Formula & Space group & Case & Functional & Remark & Result \\
\hline
4H-SiC & - & Si antisite on the C site next to a Cl-for-C substitution ($\mathrm{Si_{C}}$–$\mathrm{Cl_{C}}$), 4H polytype, charge +1, Cs symmetry, atom: the defect's Si, with 4 Si as neighbours & r²SCAN & the structure may be metastable in r2SCAN & Einstein frequency along the stiffest axis (all other atoms fixed) 553 cm^-1; second-highest vibrational wavenumber from the single-atom partial Hessian (all other atoms frozen) 533 cm^-1; ν̃_E (softest axis, all other atoms fixed) 477 cm^-1 \\
bare Mo(110) & - & inhibitor layer of isopropanol (bound by iPrOH → C3H7O* + ½ H2), 1.54 nm² cell & optB88-vdW//r2SCAN+rVV10 & r2SCAN+rVV10 missed its lab check on layers' densities and losses; the full layer's count is a toss-up & saturation uptake per unit area, until sites run out or further molecules gain over 1.3 eV less than the first 4.6 molecules per nm² \\
the aqueous cleavage of the Si-O bond of Si((CH2)3NH2)(OH)2-OSiH3 (a cluster model of a low-k film or a silane's monolayer) by water & - & 3 further explicit waters, in pure water, associative path & PBE0-D3(BJ)/SMD//B3LYP-D4 & this method missed its lab check; in ωB97M-V/SMD it lies below a neighboring minimum, so is no barrier from that side & relative Gibbs energy of TS2 (hydrogen transfer, 25 °C, separated reactants as zero) 60.3 kJ/mol \\
non-polar orthorhombic (Pbcn) HfO2 with Sc on 6.25% of the cation sites and Ta on 6.25% of the cation sites & - & stress-free, one quasi-random Hf28Sc2Ta2O64 cell & HSE06 on r2SCAN+rVV10 geometries & not checked against measurements & theoretical bandgap (counting any defect levels) 5.90 eV \\
wurtzite-type GaN with zinc substituted on 25% and titanium on 25% of the cation sites & - & cell relaxed to zero stress, single Ga$_{24}$Zn$_{12}$Ti$_{12}$N$_{48}$ SQS, all units switched together via the layered hexagonal phase & r²SCAN & the same calculation in r2SCAN+rVV10 missed its lab check; real films switch at far lower fields & intrinsic coercive field for forward switching, from the steepest slope of the energy path 24.1 MV/cm; E$_{c}$ (intrinsic, max. path slope, backward) 22.2 MV/cm \\
diamond cubic Si & Fd-3m & vacancy of Si, charge -1, spin 1/2, about C2v symmetry, nucleus: Si with 4 Si at 2.35 to 2.36 Å, 3.99 Å from the atom with the most spin, mean of 4 alike & DD-PBE0 on HSE06 geometries & not the lowest state that a search found; the ground state is unsure & Voronoi spin population of the atom 0.017 electrons \\
AA-stacked bilayer WS$_{2}$ (parallel, AbA AbA) & - & biaxially strained by -4%, stacking written from the bottom layer up, anion sites capitalized & HSE06-D3(BJ) on r2SCAN+rVV10 geometries & not checked against measurements; sensitive to the layer spacing, which this method didn't relax & total energy relative to the AbA BcB configuration 111.51 meV per unit cell \\
a-In–Ga–Zn–O with cation ratio In:Ga:Zn = 4:1:1 & - & Zn atom (bonded to 5 O; 3.77 Å from the defect) at an O vacancy holding one H (charge -1; as H on metal; the missing O was bonded to 3 In and 1 Zn; nearest metals Ga at 1.7 Å, In at 1.7 Å, In at 2.5 Å, In at 2.9 Å and Zn at 3.2 Å) & r²SCAN & such values missed their lab check; a learned potential made the glass; metals trap two of the electrons, and in HSE06 such forms are almost never as stable as charge +1 & ⁶⁷Zn C_Q 14.2 MHz; electric field gradient asymmetry parameter 0.70 \\
a-In–Ga–Zn–O with cation ratio In:Ga:Zn = 3:1:1 & - & Zn atom (neighbours O at 1.92, 1.98 and 2.00 Å; H at 1.68 Å; nearest metal In at 2.79 Å; 1.68 Å from the defect) at interstitial H (charge -1; as H on metal; nearest metals Zn at 1.7 Å, In at 1.9 Å, Zn at 2.5 Å, Ga at 3.0 Å and In at 3.1 Å) & LAK ΔSCF on r2SCAN geometries & not checked against measurements; a learned potential made the glass; usually not the lowest form at this charge; without the cell's charged background, about 0.2 eV higher per unit of positive charge & Zn 2p core-level shift (CLS) from the mean Zn binding energy in the pristine film 0.17 eV \\
gaseous Hf(CH2Ph)Cl3 & - & name: (benzyl)trichlorohafnium & ωB97M-V without VV10//ωB97X-D3(BJ) & not checked against measurements & average static electronic dipole polarizability 23.8 Å³ \\
gas-phase dissociative electron attachment e⁻ + ZrF(NMe2) → ZrF + NMe2⁻ & - & - & r2SCAN-D4//ωB97X-D3(BJ) & not checked against measurements; a ground state's spin is unsure & 0 K thermochemical limit for the reaction 3.45 eV \\
borophosphosilicate glass (Si$_{28}$B$_{6}$P$_{4}$O$_{75}$, B:P:Si = 3:2:14) & - & reaction P-O + HF → P-F + H-O of one molecule with one P-O bond, local environment of one typical 1.57 Å bond: 4 O around the attacked P, 1 P and 1 Si around the departing O, with a 134° bond angle at the latter & r2SCAN+rVV10 & this method missed its lab check on reaction energies; the glass is a bond-switching model & free energy change of the reaction at 25 °C with every gaseous species at 1 bar 0.25 eV; free energy change of the reaction at 400 °C with every gaseous species at 1 bar 0.80 eV; free energy change of the reaction at 900 °C with every gaseous species at 1 bar 1.52 eV \\